Cu2AgInTiSe4 [P-42m, no. 111] / WC (remark: doubtful: it includes the strain energy of another functional's geometry) / mixing enthalpy with respect to P-43m Ag3InTiSe4 and P-43m Cu3InTiSe4 -21.63 meV/atom